DFT results

At the MS2 level, NbIrLi (P-62m) shows a theoretical energy band gap of 0.0 eV.